First-principles data

[DFT-r2SCAN] (411) GaNb5Sb2 surface (I4/mcm, no. 140): specific surface energy = 1.8 J/m²
[r2SCAN+rVV10] Sn4In3Pd (I4/mmm, no. 139): density ρ = 7.99 g/cm3, signed distance to the hull of all other phases (positive above) = 262 meV/atom, cohesive energy = 3.21 eV/atom, N(E_F) = 0.39 per eV per atom
[DFT-HSE06] NdCdAsO (P4/nmm) (remark: 4f levels left out): calculated electronic band gap = 1.8 eV
[r2SCAN+U] MnTiO4 (P21/c): ν of the most intense IR absorption = 372 cm^-1, I_IR of the most intense line = 1933 km/mol per formula unit, summed intensity of all IR-active modes per unit volume = 200.43 km/mol per Å³, IR intensity ratio I_max/ΣI = 16 %, highest zone-centre vibrational wavenumber excluding the longitudinal-optical (LO) shift = 797 cm^-1
[r2SCAN+rVV10] rubidium metaphosphate (RbPO3) (P21/c, no. 14): calculated minimum vertical gap between the valence and conduction bands = 6.10 eV
[DFT-r2SCAN] antifluorite dicalcium silicide: mean atomic volume = 31 Å3/atom
[DFT-r2SCAN] (100) In7Cs2Sb surface (P-4m2, no. 115): specific surface energy = 0.4 J/m²
[DFT-r2SCAN] Sc5CN4 (I4/m, no. 87): density ρ = 4.18 g/cm3, signed distance to the hull of all other phases (positive above) = 101 meV/atom, cohesive energy = 6.45 eV/atom, N(E_F) = 0.28 per eV per atom
[optB86b-vdW] silicon monotelluride (SiTe) (R-3m, no. 166): E_form = 0.0 eV/atom
[DFT-r2SCAN] α-sodium metavanadate: optical dielectric constant calculated with r2SCAN = 3.17
[r2SCAN+rVV10] Li2In2SiS6 (Cc): calculated minimum vertical gap between the valence and conduction bands = 2.60 eV [experimental value: band gap 3.61 eV]
[DFT-r2SCAN] V3Bi2Sr3O14 (P-1, no. 2): mean atomic volume = 15 Å3/atom
[DFT-r2SCAN] Ga3RuZr2 (Pm, no. 6): α²F-weighted log-average phonon energy from r2SCAN = 10.6 meV, λ_L (clean limit) = 103 nm, ξ_clean (r²SCAN) = 34 nm, relative width of the superconducting gap distribution on the Fermi surface (r2SCAN functional) = 27 %, twice the first moment of the Eliashberg function α²F(ω) in r2SCAN = 174 meV²
[DFT-r2SCAN] AlYBa2Te5 (Cmc21, no. 36): density ρ = 5.21 g/cm3, signed distance to the hull of all other phases (positive above) = 7 meV/atom, cohesive energy = 4.18 eV/atom
[r2SCAN+U] NbNiLiO4 (P4122, no. 91), temperature: 300: four-phonon scattering fraction for heat-carrying modes at room temperature from the Boltzmann transport equation with r2SCAN+U = 7.1 %, MFP above which phonons contribute half of κ_L at room temperature from the Boltzmann transport equation with r²SCAN+U = 62.3 nm, increase in κ_L for isotopically pure versus natural material at room temperature in r2SCAN+U = 0.55 %
[DFT-r2SCAN] (100) antiperovskite AlSc3C surface (Pm-3m, no. 221): specific surface energy = 1.6 J/m²
[r2SCAN+rVV10] Ba4SI3 (R-3m): magnetization M = 0.0 μB per atom
[DFT-r2SCAN] BaPd2S4 (P21/m), (201) surface: specific surface energy = 0.6 J/m²
[DFT-r2SCAN] PdLi8O6 (R-3, no. 148): κ_L along the highest-κ direction at room temperature (r2SCAN, BTE) = 5.71 W/m-K
[r2SCAN+rVV10] SrPd3O6 (Cmmm): E_form = -1.2 eV/atom
[AMSET without the carriers' screening of phonons (r2SCAN's bands fitted to HSE06's, with spin-orbit coupling)] GaInAg2S4 (I-4, no. 82): fraction of electron scattering due to polar phonons in the pure crystal at 900 K = 92 %, n-type power factor anisotropy at 900 K (AMSET, best-axis peak over worst-axis value at the same doping) = 1.0, maximum n-type power factor along the best axis at 900 K (AMSET) = 5.0 μW/(cm K²), AMSET n-type conductivity at 900 K for n = 10¹⁹ cm⁻³ = 80 S/cm, AMSET carrier mobility at an n-type doping level of 10¹⁹ cm⁻³ and T = 900 K = 50 cm²/Vs
[DFT-PBEsol] PaTlO3 (Pm-3m, no. 221): G-modulus = 58 GPa, Young's modulus E = 155 GPa
[DFT-r2SCAN] Ca3GaN3 (P63/m): G-modulus = 57 GPa, Young's modulus E = 140 GPa
[DFT-r2SCAN] (331) BiGa8As7 surface (F-43m, no. 216): specific surface energy = 0.8 J/m²
[r2SCAN+rVV10] MgK2Te2 (Ibam, no. 72): κ_L along the highest-κ direction at room temperature (r2SCAN, BTE) = 1.35 W/m-K
[Boltzmann equation in the hybrid HSE06, with Ge's mass set to 300] TiGeO4 (Cmmm, no. 65), temperature: 300, mass of: Ge, mass: 300.0: κ_C/(κ_P + κ_C) at room temperature (phonon BTE, HSE06, mass substitution on one element) = 2.51 %, proportion of heat-carrying phonon scattering due to 4-phonon interactions at room temperature (Peierls-Boltzmann equation, HSE06 hybrid functional, one element assigned a different mass) = 7.5 %, phonon mean free path at 50% cumulative lattice thermal conductivity at room temperature (BTE, HSE06, one element's mass changed) = 32.5 nm, lattice thermal conductivity along the a axis at room temperature from the Boltzmann transport equation using HSE06, with the mass of one element altered = 14.23 W/m-K, κ_L along b at room temperature (BTE, HSE06, one element's mass modified) = 15.85 W/m-K, κ_lat,c (300 K, BTE, HSE06, mass substitution on one element) = 25.69 W/m-K
[DFT-r2SCAN] Y2Si3 (Imm2), (001) surface: specific surface energy = 1.1 J/m²
[r2SCAN+rVV10] BiBeHf (P4/nmm, no. 129): magnetization M = 0.0 μB per atom
[DFT-r2SCAN] (310) RhFe3 surface (P4/mmm, no. 123): specific surface energy = 2.5 J/m²
[PBEsol, from the optical spectrum] Zr4Co2In5 (P2/m), wavelength: 555, thickness: 200: plasma frequency of the conduction electrons = 3.13 eV
[r2SCAN+rVV10] GaPd2Ba (Pmmn, no. 59): magnetization M = 0.0 μB per atom
[r2SCAN+rVV10] Bi4CaO9 (Cmc21, no. 36): magnetization M = 0.0 μB per atom